{"formula": "methylated amorphous SiO2 (a model of SiOCH), with 2.8 Si-CH3 and 1.4 OH per nm²", "case": "reaction OH* + MeSH → SMe* + H2O (MeSH = methanethiol), 1.45 nm² cell, gas at 10 Pa", "xc": "transition-state theory on HSE06-D3(BJ)//r2SCAN+rVV10", "remark": "r2SCAN+rVV10 missed its lab check on sticking probabilities; one patch of a glass that a learned potential made; the slab may have a lower form; with estimated vibrations", "log10 of the net rate per site in s⁻¹ at 150 °C, ignoring competing reactions": -12.8, "log10 of the net rate per site in s⁻¹ at 250 °C, ignoring competing reactions": -10.3, "log10 of the net rate per site in s⁻¹ at 350 °C, ignoring competing reactions": -8.7, "log10 of the net rate per site in s⁻¹ at 450 °C, ignoring competing reactions": -7.5}